r2SCAN gives LaRu2Ge2 (I4/mmm) a volume of 19 Å³/atom.
r²SCAN with HSE06 band edges gives the point defect Se_S in orthorhombic Mg2ZnSe2S (Cmc21) (in the growth limit that most favours this defect) (remark: Its formation energy is below zero at every Fermi level, so either the crystal takes up this defect in bulk, or a competing phase that would limit it isn't listed) a formation energy with Fermi level in mid gap of -0.11 eV.
r2SCAN gives an isolated Al solute atom in cubic TiW3 (Fm-3m) (remark: it replaces W; with a chemical potential of -0.11 eV for the replaced atom) a heat of solution from its element of -0.58 eV.
r2SCAN predicts that the (301) tetragonal Ag2CdGeO4 surface (I-4) (O termination above a half layer of O and Ag) has a work function of 6.2 eV.
DD-RSH-CAM predicts that the point defect Va_O in triclinic La3Mo4O16F (P-1) (crystallographic site 2i, (x, y, z) = (0.45, 0.83, 0.0)) (remark: further charges may be stable) has a transition level above valence band (+2/+1) of 4.47 eV, a transition level below conduction band (+2/+1) of 2.29 eV, a transition level above valence band (+1/0) of 4.98 eV and a transition level below conduction band (+1/0) of 1.78 eV.
r²SCAN+rVV10 gives monoclinic LiCdI3 (C2/m) a volume of 37 Å³/atom.
r²SCAN with HSE06 band edges predicts that the point defect Cr_Al in tetragonal AlN (P42/mnm) (in the growth limit that most favours this defect) has a formation energy with Fermi level in mid gap of 1.58 eV.
r²SCAN+rVV10 gives monoclinic TaTcS4 (Pm) a computed least direct gap of 1.30 eV and a computed band gap with spin-orbit coupling of 0.44 eV.
r2SCAN predicts that the (100) tetragonal Zr4GaSi surface (I422) (2 Zr termination above GaSi) has an outer atoms move out from slab middle (Zr) of -0.16 Å.
r2SCAN gives the (001) tetragonal CaCoNiSi2 surface (I-4m2) (a half layer of Ca termination above Si) a work function of 2.5 eV.
r²SCAN+U predicts that a substitutionally disordered alloy of Sr6YMn0.5Sc0.5(BO3)6 (P-1) has a mixing energy of 0.5 meV/atom, an interaction parameter of 0.068 eV per shared site, a net spin moment of 0.06 μB/atom, a density of 4.24 g/cm³ and a volume above Vegard's law of 0.0 %.
r2SCAN predicts that the (011) surface of BaGe5 (Imma) (ending in Ge over Ge and Ge) has a surface energy of 0.6 J/m2.